Simulation summary

Compound  Case  Functional  Remark  log10 uptake rate on Ru(0001) minus log10 uptake rate on SiO2 at 250 °C  log10 uptake rate on Ru(0001) minus log10 uptake rate on SiO2 at 400 °C  log10 uptake rate on Ru(0001) minus log10 uptake rate on SiO2 at 550 °C
bare Ru(0001) versus amorphous SiO2 with 4.1 OH per nm²  initial uptake of MoCl5 after the inhibitor trimethoxy(propyl)silane (100 Pa; a full layer wherever it stays), precursor at 10 Pa  transition-state theory on optB88-vdW//r²SCAN+rVV10 (no better than guessing on published processes)  r2SCAN+rVV10 missed its lab check on sticking probabilities; first steps on ideal surfaces, not a film's selectivity; one patch of a glass that a learned potential made; the slab has a lower form; this approach missed its lab check on selectivity; uptake on Ru(0001) may be too high; uptake on SiO2 may be too low  21.3  17.6  1.0